{"formula": "ZrTiGe2", "sg": "Pmn21", "xc": "PW91", "calculated band gap [eV]": 0.0}
{"formula": "chalcopyrite CdGeAs₂", "sg": "I4̄2d", "xc": "PBE", "formation energy [eV/atom]": -0.1, "experiment": "formation enthalpy -64.8 kJ/mol"}